Simulation summary

cubic carbon (Fd-3m), titanium substitutional, charge +1, spin 1/2, about C1 symmetry, nucleus: Ti with 12 C at 1.81 to 2.61 Å, part of the defect and with the most spin by HSE06 hybrid DFT (remark: transition-metal guests' couplings missed their lab check; much of the isotropic part may be the PAW potential's error; the orbital term is left out, and may be large) → smallest-magnitude principal value of the ⁴⁷Ti hyperfine tensor 3.22 MHz, ⁴⁷Ti hyperfine matrix eigenvalue with the second-largest absolute value -12.3 MHz, principal titanium-47 hyperfine parameter of greatest magnitude 17.0 MHz, a_iso^core(⁴⁷Ti) 11.8 MHz
zinc-blende gallium(III) phosphide, titanium-for-gallium substitution, charge -1, spin 1, about Td symmetry, nucleus: Ti with 4 P at 2.45 Å, part of the defect and with the most spin by HSE06 hybrid DFT (remark: transition-metal guests' couplings missed their lab check; much of the isotropic part may be the PAW potential's error; the orbital term is left out, and may be large) → smallest-magnitude principal value of the ⁴⁷Ti hyperfine tensor 22.6 MHz, ⁴⁷Ti hyperfine matrix eigenvalue with the second-largest absolute value 22.6 MHz, principal titanium-47 hyperfine parameter of greatest magnitude 22.6 MHz, a_iso^core(⁴⁷Ti) 41.9 MHz
anatase titania, nickel-for-titanium substitution, charge +2, spin 1, about C2 symmetry, nucleus: Ti with 6 O at 1.87 to 2.37 Å, 2.37 Å from the atom with the most spin, mean of 2 alike by HSE06 hybrid DFT (remark: hardly checked against measurements for such a metal; a lower, rearranged state exists) → smallest-magnitude principal value of the ⁴⁷Ti hyperfine tensor 0.61 MHz, ⁴⁷Ti hyperfine matrix eigenvalue with the second-largest absolute value 0.74 MHz, principal titanium-47 hyperfine parameter of greatest magnitude 0.77 MHz, a_iso^core(⁴⁷Ti) -0.17 MHz